Calculated properties

Formula, System, Functional, Remark, Result
bare Re(0001) surface, "ordered monolayer of the amine C12H27N (R-NH2 → RNH2*, R = dodecyl)", r2SCAN+rVV10 on rev-vdW-DF2 geometries, this kind of calculation missed its lab check, "most stable coverage by energy per molecule (among 3.81, 4.36 and 5.08) 3.81 molecules/nm²"
bare wurtzite ZnO(10-10), "ordered monolayer of the alcohol C18H38O (R-OH → RO* + H*, R = octadecyl, H* on a surface anion)", optB88-vdW on rev-vdW-DF2 geometries, "this kind of calculation missed its lab check; at one density or more, protons moved, so the layer isn't quite the equation's product", "most stable coverage by energy per molecule (among 2.98, 3.98 and 4.47) 4.47 molecules/nm²"
clean θ-TaN(0001) slab terminated in Ta, "ordered monolayer of the carboxylic acid C5H10O2 (R-COOH → RCOO* + ½ H2, R = butyl)", optB88-vdW on rev-vdW-DF2 geometries, "this kind of calculation missed its lab check; at one density or more, a carboxylate has bent over, and binds through its carbon too", "most stable coverage by energy per molecule (among 3.84, 4.48 and 5.38) 3.84 molecules/nm²"
bare Ta(110) surface, "ordered monolayer of the alkyne C14H26 (R-C≡CH → RCC* + ½ H2, R = dodecyl)", rev-vdW-DF2, this kind of calculation missed its lab check, "most stable coverage by energy per molecule (among 3.72, 4.35 and 5.21) 3.72 molecules/nm²"
bare NiAl(110) surface, "ordered monolayer of the alkyne C6H10 (R-C≡CH → RCC* + ½ H2, R = butyl)", rev-vdW-DF2, this kind of calculation missed its lab check, more stable of the coverages 3.46 and 4.33 by energy per molecule 4.33 molecules/nm²
bare Ni(111), "ordered monolayer of the carboxylic acid C13H10O2 (R-COOH → RCOO* + ½ H2, R = biphenyl-4-yl)", r2SCAN+rVV10 on rev-vdW-DF2 geometries, this kind of calculation missed its lab check, "most stable coverage by energy per molecule (among 3.21, 3.85 and 4.81) 4.81 molecules/nm²"
"Si(111), with one OH on each top Si atom", "ordered monolayer of the silanetriol C4H12O3Si (O-H* + R-Si(OH)3 → O-Si(OH)2R* + H2O, R = butyl)", optB88-vdW on rev-vdW-DF2 geometries, this kind of calculation missed its lab check; the silanes aren't cross-linked, more stable of the coverages 3.13 and 3.91 by energy per molecule 3.13 molecules/nm²
bare β-Ga2O3(010), "ordered monolayer of the thiol C8H18S (R-SH → RS* + H*, R = octyl, H* on a surface anion)", BEEF-vdW on rev-vdW-DF2 geometries, this kind of calculation missed its lab check, "most stable coverage by energy per molecule (among 1.46, 2.91 and 4.37) 1.46 molecules/nm²"
bare RuAl(110), "ordered monolayer of the phosphonic acid C6H7O3P (R-PO(OH)2 → RPO3* + H2, R = phenyl)", rev-vdW-DF2, "this kind of calculation missed its lab check; r2SCAN+rVV10's magnetism here may be an artefact; at one density or more, the molecules pull a cation off the surface, and may etch it", more stable of the coverages 3.19 and 3.99 by energy per molecule 3.19 molecules/nm²
bare Al(111) surface, "ordered monolayer of the phosphonic acid C6H7O3P (R-PO(OH)2 → RPO3* + H2, R = phenyl)", BEEF-vdW on rev-vdW-DF2 geometries, "this kind of calculation missed its lab check; at one density or more, the molecules pull a cation off the surface, and may etch it", "most stable coverage by energy per molecule (among 3.63, 4.15 and 4.84) 4.84 molecules/nm²"
bare Ir(111), "ordered monolayer of the carboxylic acid C5H10O2 (R-COOH → RCOO* + ½ H2, R = butyl)", optB88-vdW on rev-vdW-DF2 geometries, this kind of calculation missed its lab check, "most stable coverage by energy per molecule (among 3.93, 4.49 and 5.24) 4.49 molecules/nm²"
bare Ag(111) surface, "ordered monolayer of the amine C8H19N (R-NH2 → RNH2*, R = octyl)", BEEF-vdW on rev-vdW-DF2 geometries, "this kind of calculation missed its lab check; at one density or more, not every molecule is bonded to the surface", "most stable coverage by energy per molecule (among 3.97, 4.63 and 5.56) 3.97 molecules/nm²"